Simulation summary

compound & system & method & remark & result \\
\hline
a-InGaZnO (In:Ga:Zn = 5:1:3) & O atom (bonded to 3 In and 1 Zn at 1.86 to 2.33 Å), quenched sample no. 3, free of defects & LAK on r2SCAN geometries & such values missed their lab check; a learned potential made the glass; the sign means little, as η is near 1 & C_Q (e²qQ/h) of ¹⁷O 1.42 MHz \\
amorphous-phase In2O3 & O atom (bonded to 4 In; 2.79 Å from the defect) at an O vacancy holding two H (charge 0; as two H on metals; the missing O was bonded to 4 In; nearest metals In at 2.1 Å, In at 2.4 Å, In at 2.7 Å, In at 2.8 Å and In at 3.5 Å) & LAK on r2SCAN geometries & such values missed their lab check; a learned potential made the glass; includes a lasting rearrangement of the glass; the sign means little, as η is near 1 & C_Q (e²qQ/h) of ¹⁷O -2.43 MHz \\
amorphous In-Ga-Zn oxide (In:Ga:Zn = 5:1:6) & O atom (bonded to 2 In and 2 Zn; 2.88 Å from the defect) at interstitial H (charge +1; as a hydroxyl; nearest metals Zn at 2.5 Å, Zn at 2.6 Å, In at 2.6 Å, In at 2.6 Å and In at 2.8 Å) & DFT-r2SCAN & such values missed their lab check; a learned potential made the glass & C_Q (e²qQ/h) of ¹⁷O 2.00 MHz; quadrupolar asymmetry 0.77 \\
amorphous Ga2O3 & O atom (bonded to 3 Ga at 1.85 to 1.94 Å) (the lower in coupling of 2 such), defect-free, quenched sample 1 & HSE06 on r2SCAN geometries & such values missed their lab check; a learned potential made the glass; the sign means little, as η is near 1 & C_Q (e²qQ/h) of ¹⁷O 4.31 MHz \\
amorphous In-Ga-O with In:Ga = 1:2 & O atom (bonded to 3 Ga; 3.09 Å from the defect) at interstitial H (charge -1; as a hydroxyl; nearest metals Ga at 2.3 Å, Ga at 2.6 Å, Ga at 2.7 Å, In at 2.8 Å and Ga at 3.1 Å) & DFT-r2SCAN & such values missed their lab check; a learned potential made the glass; metals trap two of the electrons, and in HSE06 such forms are almost never as stable as charge +1; includes a lasting rearrangement of the glass & C_Q (e²qQ/h) of ¹⁷O 4.12 MHz; quadrupolar asymmetry 0.35 \\
a-InGaZnO (In:Ga:Zn = 10:1:1) & O atom (bonded to 3 In at 2.08 to 2.11 Å), quenched sample no. 4, free of defects & LAK on r2SCAN geometries & such values missed their lab check; a learned potential made the glass & C_Q (e²qQ/h) of ¹⁷O 4.48 MHz \\
amorphous Ga-Zn-O with Ga:Zn = 5:1 & O atom (bonded to 3 Ga; 2.81 Å from the defect) at interstitial H (charge -1; as H on metal; nearest metals Ga at 1.7 Å, Ga at 2.0 Å, Ga at 2.5 Å, Zn at 2.9 Å and Ga at 3.1 Å) & LAK on r2SCAN geometries & such values missed their lab check; a learned potential made the glass; usually not the lowest form at this charge & C_Q (e²qQ/h) of ¹⁷O 4.42 MHz \\
a-InGaZnO4 cooled at a rate of 270 × 10¹² K/s & O atom (bonded to 2 Ga and 2 Zn; 3.21 Å from the defect) at an O vacancy holding one H (charge +1; as H on metal; the missing O was bonded to 2 In and 2 Zn; nearest metals Zn at 1.8 Å, Zn at 1.8 Å, In at 2.6 Å, In at 2.7 Å and Ga at 2.8 Å) & LAK on r2SCAN geometries & such values missed their lab check; a learned potential made the glass & C_Q (e²qQ/h) of ¹⁷O -2.19 MHz \\
a-InGaZnO (In:Ga:Zn = 1:4:1) & O atom (bonded to 1 In and 2 Ga at 1.83 to 2.11 Å), quenched sample no. 2, free of defects & LAK on r2SCAN geometries & such values missed their lab check; a learned potential made the glass & C_Q (e²qQ/h) of ¹⁷O -4.25 MHz \\
amorphous Ga-Zn-O with Ga:Zn = 1:2 & O atom (bonded to 1 Ga and 2 Zn; 2.95 Å from the defect) at an O vacancy holding two H (charge +2; as one H on metal and a hydroxyl; the missing O was bonded to 2 Ga and 1 Zn; nearest metals Ga at 1.8 Å, Ga at 1.9 Å, Zn at 2.3 Å, Zn at 2.7 Å and Zn at 3.6 Å) & LAK on r2SCAN geometries & such values missed their lab check; a learned potential made the glass; the sign means little, as η is near 1 & C_Q (e²qQ/h) of ¹⁷O 4.41 MHz \\
a-InGaZnO (In:Ga:Zn = 2:1:1) & O atom (of a hydroxyl; neighbours Zn at 1.96 Å (which has 4 O), In at 2.22 Å (6 O); H at 0.968 Å; 0.97 Å from the defect) at interstitial H (charge -1; as a hydroxyl; nearest metals Zn at 2.4 Å, Ga at 2.9 Å, In at 2.9 Å, In at 2.9 Å and In at 3.0 Å) & LAK on r2SCAN geometries & such values missed their lab check; a learned potential made the glass; it may ionize in a larger cell; metals trap two of the electrons, and in HSE06 such forms are almost never as stable as charge +1 & C_Q (e²qQ/h) of ¹⁷O -6.62 MHz; quadrupolar asymmetry 0.34 \\
amorphous In-Ga-Zn oxide (In:Ga:Zn = 3:2:1) & O atom (bonded to 2 In, 1 Ga and 1 Zn at 1.87 to 2.27 Å), defect-free, quenched sample 2 & DFT-r2SCAN & such values missed their lab check; a learned potential made the glass & C_Q (e²qQ/h) of ¹⁷O -1.57 MHz; quadrupolar asymmetry 0.79 \\
a-InGaZnO (In:Ga:Zn = 1:1:2) & O atom (bonded to 1 Ga and 2 Zn; 3.08 Å from the defect) at an O vacancy holding one H (charge +1; as H on metal; the missing O was bonded to 1 In, 1 Ga and 2 Zn; nearest metals In at 2.0 Å, Zn at 2.3 Å, Zn at 2.4 Å, Ga at 2.7 Å and Zn at 3.5 Å) & DFT-r2SCAN & such values missed their lab check; a learned potential made the glass; includes a lasting rearrangement of the glass & C_Q (e²qQ/h) of ¹⁷O 5.07 MHz; quadrupolar asymmetry 0.51 \\
a-InGaZnO (In:Ga:Zn = 3:1:2) & O atom (bonded to 2 In and 2 Zn; 3.89 Å from the defect) at an O vacancy holding one H (charge +1; as H on metal; the missing O was bonded to 1 In and 3 Zn; nearest metals Zn at 2.0 Å, In at 2.1 Å, Zn at 2.4 Å, Zn at 2.5 Å and Zn at 3.4 Å) & LAK on r2SCAN geometries & such values missed their lab check; a learned potential made the glass & C_Q (e²qQ/h) of ¹⁷O 2.87 MHz \\
amorphous In-Zn-O with In:Zn = 1:1 & O atom (bonded to 2 In and 2 Zn at 1.99 to 2.42 Å), quenched sample no. 2, free of defects & HSE06 on r2SCAN geometries & such values missed their lab check; a learned potential made the glass & C_Q (e²qQ/h) of ¹⁷O 2.88 MHz \\
a-InGaZnO (In:Ga:Zn = 2:2:1) & O atom (bonded to 3 In and 1 Ga; 2.90 Å from the defect) at interstitial H (charge -1; as H on metal; nearest metals In at 1.9 Å, In at 2.0 Å, Zn at 2.5 Å, Ga at 2.7 Å and Zn at 3.1 Å) & DFT-r2SCAN & such values missed their lab check; a learned potential made the glass; usually not the lowest form at this charge; includes a lasting rearrangement of the glass & C_Q (e²qQ/h) of ¹⁷O 1.63 MHz; quadrupolar asymmetry 0.74 \\